Simulation summary

formula & symmetry & system & method & remark & result \\
\hline
InGaZnO$_4$ (IGZO) & P2/m & pair made of antisite gallium on the zinc sublattice and a zinc vacancy, cation-ordered structure, total magnetic moment 1 μB for q = +2 and 0 μB for q = +1 & HISS + one-dimensional multiphonon theory with HSE06 coupling & one charge is never the lowest (negative U); depends on where the coupling is taken; such values missed their lab check badly, and real capture can be far faster & direct non-radiative multiphonon capture cross-section for holes at 300 K, defect initially in charge state +1 2.3e-18 cm² \\
wurtzite gallium nitride & - & pair made of a phosphorus dopant on a nitrogen site and a nitrogen vacancy, total magnetic moment 1 μB for q = 0 and 0 μB for q = -1 & HISS + one-dimensional multiphonon theory with HSE06 coupling & depends on where the coupling is taken; such values missed their lab check badly, and real capture can be far faster & direct multiphonon electron capture cross-section at 300 K, charge state 0 1.2e-15 cm² \\
wurtzite AlN & P63mc & interstitial O, net spin 0 μB at charge 0 and 1 μB at charge -1 & DD-r2SCAN + one-dimensional multiphonon theory with HSE06 coupling & one charge is never the lowest (negative U); the carrier changes its orbital on the way; one vibration describes it poorly; other routes probably dominate; such values missed their lab check badly, and real capture can be far faster & direct non-radiative multiphonon capture cross-section for holes at 300 K, defect initially in charge state -1 4e-20 cm² \\
antiferrodistortive strontium titanate & - & palladium dopant on a titanium site, total magnetic moment 1 μB for q = -1 and 2 μB for q = -2 & HSE06 + one-dimensional multiphonon theory & the carrier changes its orbital on the way; depends on the cell's size; may include a distortion of the host itself; from an extrapolated curve; other routes probably dominate; such values missed their lab check badly, and real capture can be far faster & direct non-radiative multiphonon capture cross-section for holes at 300 K, defect initially in charge state -2 2.1e-18 cm²; direct non-radiative multiphonon capture cross-section for holes at 150 K, defect initially in charge state -2 1.3e-18 cm²; direct non-radiative multiphonon capture cross-section for holes at 450 K, defect initially in charge state -2 4.4e-18 cm²; direct multiphonon rate coefficient for hole capture at T = 300 K into the defect with initial charge q = -2 1.4e-11 cm³/s; thermal activation energy of σ$_p$ near 300 K, hole capture by the defect in charge state -2 0.04 eV \\
sapphire (alumina) & - & molybdenum dopant on an aluminum site, total magnetic moment 1 μB for q = -2 and 0 μB for q = -3 & HSE06 + one-dimensional multiphonon theory & depends on where the coupling is taken; such values missed their lab check badly, and real capture can be far faster & direct multiphonon electron capture cross-section at 300 K, charge state -2 2.4e-24 cm²; direct multiphonon electron capture cross-section at 450 K, charge state -2 1.8e-23 cm²; electron capture coefficient C$_n$ at 300 K by direct multiphonon capture, initial charge state -2 4.4e-17 cm³/s; local Arrhenius activation energy of the electron-capture cross-section σ$_n$ at about 300 K, trap charge -2 before capture 0.13 eV \\
HfZrO$_4$ (HZO) & Pc & pair made of a lanthanum dopant on a zirconium site and an oxygen vacancy, at an O site coordinated by 1 Hf and 2 Zr (mean distance 2.11 Å), magnetic moment 1 μB in charge state -2 and 0 μB in charge state -3 & HSE06 + one-dimensional multiphonon theory & one charge is never the lowest (negative U); such values missed their lab check badly, and real capture can be far faster & direct multiphonon electron capture cross-section at 300 K, charge state -2 4.3e-19 cm²; direct multiphonon electron capture cross-section at 150 K, charge state -2 3.8e-20 cm²; direct multiphonon electron capture cross-section at 450 K, charge state -2 1.3e-18 cm²; electron capture coefficient C$_n$ at 300 K by direct multiphonon capture, initial charge state -2 3.8e-12 cm³/s; local Arrhenius activation energy of the electron-capture cross-section σ$_n$ at about 300 K, trap charge -2 before capture 0.08 eV \\
diamond cubic Si & Fd-3m & Al on Si's site next to Zn on Si's site, net spin 1 μB at charge 0 and 0 μB at charge -1 & DD-r2SCAN + one-dimensional multiphonon theory with HSE06 coupling & depends on the cell's size; from an extrapolated curve; other routes probably dominate; such values missed their lab check badly, and real capture can be far faster & direct non-radiative multiphonon capture cross-section for holes at 300 K, defect initially in charge state -1 7e-16 cm² \\
4H-silicon carbide & P6$_3$mc & pair made of a chlorine dopant on a carbon site and the hydrogen interstitial, k-type C site, M = 1 μB (q = +1), M = 0 μB (q = 0), metastable structure at q = 0 & HISS + one-dimensional multiphonon theory with HSE06 coupling & depends on the cell's size; near or past the s-wave limit, so it only shows fast capture; such values missed their lab check badly, and real capture can be far faster & direct multiphonon electron capture cross-section at 300 K, charge state +1 2.3e-13 cm² \\
bixbyite indium oxide & - & mercury dopant on an indium site, at the In site with 6 O neighbors (average distance 2.19 Å), spin moment 0 μB in the +1 charge state and 1 μB in the 0 charge state & r2SCAN + one-dimensional multiphonon theory with HSE06 coupling & other routes probably dominate; depends on where the coupling is taken; such values missed their lab check badly, and real capture can be far faster & direct multiphonon electron capture cross-section at 300 K, charge state +1 3.2e-21 cm² \\
zinc-blende SiGe & F$\bar{4}$3m & pair made of a boron dopant on a silicon site and a silicon vacancy, atomically ordered alloy, net magnetization 2 μB/cell (q = -1), 1 μB/cell (q = -2) & HSE06 + one-dimensional multiphonon theory & the spin is unsure; the pair isn't bound at some charges; such values missed their lab check badly, and real capture can be far faster & direct multiphonon electron capture cross-section at 300 K, charge state -1 2.5e-19 cm²; direct multiphonon electron capture cross-section at 150 K, charge state -1 3e-21 cm²; direct multiphonon electron capture cross-section at 450 K, charge state -1 2.7e-18 cm²; electron capture coefficient C$_n$ at 300 K by direct multiphonon capture, initial charge state -1 5.1e-12 cm³/s; local Arrhenius activation energy of the electron-capture cross-section σ$_n$ at about 300 K, trap charge -1 before capture 0.16 eV \\
hexagonal lanthanum oxide & P$\bar{3}$m1 & nickel dopant on a lanthanum site, net spin moment: 2 μB for charge -1, 1 μB for charge -2, metastable defect configuration for charge -1 & HISS + one-dimensional multiphonon theory with HSE06 coupling & it has rearranged away from the named sites; such values missed their lab check badly, and real capture can be far faster & direct multiphonon electron capture cross-section at 300 K, charge state -1 2.1e-18 cm² \\